DFT results

formula, system, method, remark, result
bare Ge(100) in the p(2×2) buckled-dimer reconstruction, "I atom (in H2ISi; bonded to Si, and to Ge of the surface) of reacted SiH2I2 (split into H2ISi (on Ge) and I (on Ge)), coverage 0.78 per nm²", r2SCAN+rVV10, other products may be lower, bond length I-Si 2.55 Å; bond length I-Ge (to the surface) 2.91 Å; height above the adsorbate-free surface's top heavy atom 1.9 Å
clean Cu(111) surface, "I atom (in H2ISi; bonded to Si, and to 3 Cu of the surface) of reacted SiH2I2 (split into H2ISi (on Cu) and I (on Cu)), coverage 1.14 per nm²", r2SCAN+rVV10, other products may be lower, bond length I-Si 2.79 Å; shortest bond length I-Cu (to the surface) 2.75 Å; longest bond length I-Cu (to the surface) 2.86 Å; height above the adsorbate-free surface's top heavy atom 2.4 Å
bare (110) face of RuAl, "I atom (bonded to Si, and to Ru of the surface; one of 2 alike) of intact adsorbed SiH2I2, coverage 1.00 per nm²", r2SCAN+rVV10, "at best metastable, as a reacted form is lower", bond length I-Si 2.48 Å; bond length I-Ru (to the surface) 2.70 Å; height above the adsorbate-free surface's top heavy atom 2.8 Å
β-Si₃N₄(0001) surface with 6.0 NH₂ and 6.0 NH groups per nm², "I atom (bonded to Si; accepting an H bond from N) of intact adsorbed SiH2I2, coverage 0.67 per nm²", r2SCAN+rVV10, -, bond length I-Si 2.70 Å; hydrogen-bond length from H to its acceptor (accepted from N) 2.88 Å; height above the adsorbate-free surface's top heavy atom 3.3 Å
α-cristobalite SiO2(101) with 4.9 single silanols per nm², "I atom (in H2ISi; bonded to Si; accepting an H bond from O) of the adsorbed product of the step O-H* + SiH2I2 → O-SiH2I* + HI, coverage 0.61 per nm²", r2SCAN+rVV10, the product may have lower forms, bond length I-Si 2.47 Å; hydrogen-bond length from H to its acceptor (accepted from O) 2.81 Å; height above the adsorbate-free surface's top heavy atom 2.5 Å
bare Si(100) in the p(2×2) buckled-dimer reconstruction, "I atom (bonded to Si of the surface) of reacted TiI4 (split into I3Ti (on Si) and I (on Si)), coverage 0.85 per nm²", r2SCAN+rVV10, other products may be lower, bond length I-Si (to the surface) 2.50 Å; height above the adsorbate-free surface's top heavy atom 1.9 Å
amorphous Al2O3 with 7.2 OH per nm², "I atom (bonded to Si; accepting an H bond from O; one of 3 alike) of intact adsorbed SiI4, coverage 0.90 per nm²", r2SCAN+rVV10, "one small patch, and a learned potential made the glass; the surface is metastable, as it has a lower form; at best metastable, as a reacted form is lower", bond length I-Si 2.54 Å; hydrogen-bond length from H to its acceptor (accepted from O) 2.76 Å; height above the adsorbate-free surface's top heavy atom 1.0 Å
Ir(111) slab with a p(2×2) array of O adatoms in threefold fcc positions (¼ monolayer), "I atom (in HISi; bonded to Si, and to Ir of the surface) of reacted SiH2I2 (split into HISi (on Ir and O), OH (with O from the slab, with no bond to the surface) and I (on Ir)), coverage 0.98 per nm²", r2SCAN+rVV10, other products may be lower, bond length I-Si 2.65 Å; bond length I-Ir (to the surface) 2.70 Å; height above the adsorbate-free surface's top heavy atom 1.5 Å